DFT results

FeGa (Cmcm) | PBEsol+DMFT (remark: not the ground state) | largest paramagnetic-state d-shell local moment at long times: 1.591 Bohr magnetons | maximum equal-time d-shell moment: 2.215 Bohr magnetons | mass enhancement m*/m: 3.837
BaPt3Ni2 (P6/mmm) | DFT (PBEsol) | bulk modulus B0: 163 GPa
CdHg2Se2Te (Imm2) | MGGAC | calculated E_gap: 0.71 eV
LiCuHfBr6 (R3), +0.75% shear strain between [1-100] and [0001] | r2SCAN+D3(BJ) | softest optical mode frequency at q = 0 (negative if unstable): 49.47 1/cm
PtZnIn (F-43m) | DFT (PBEsol) | intrinsic resistivity at 300 K: 7.1 uOhm cm
Hf2TiNbN (P4/mmm) | SevenNet-0 (machine-learned potential) (remark: without LO-TO splitting) | highest phonon wavenumber at q = 0 (without LO–TO splitting): 410 1/cm
Au6Cu (P4/mmm) | DFT-LDA | formation energy from the elements: 0.08 eV/atom
MoTa3Nb2C3 (P3m1) | DFT (PBEsol) | elastic stiffness coefficient c44: 103.9 GPa | Poisson's ratio (Hill): 0.285 | polycrystalline longitudinal elastic wave velocity vl: 6.066 km s⁻¹ | polycrystalline transverse sound velocity: 3.327 km s⁻¹ | Debye temperature from elastic constants: 464.3 K
ScAl2Si (I-4m2) | PBEsol+SOC | near-Fermi-level density of states (DOS, window half-width ≈ 0.2 eV): 0.343 states/eV per atom | average Fermi velocity: 6.308 10⁵ m/s
YMoN3 (Ama2) | DFT (PBEsol) (remark: doubtful) | mean electronic dielectric constant ε∞: 8.521 | average lattice thermal conductivity at 300 K: 4.435 W/(m·K) | isotopically pure lattice thermal conductivity κ_pure at 300 K, averaged over x, y and z: 4.453 W/(m·K) | directionally averaged long-wavelength refractive index: 2.919
SrCa2NAs (P4/mmm) | DFT (PBEsol) (remark: doubtful: the gap is so narrow that the bands may be inverted) | hole effective mass (harmonic mean over directions): 0.128 m₀
ZrClBr2 (Ama2) | r2SCAN+D3(BJ) | near-Fermi-level density of states (DOS, window half-width ≈ 0.4 eV): 0.540 states/eV per atom | highest Γ-point phonon frequency of the simulation cell: 306.9 1/cm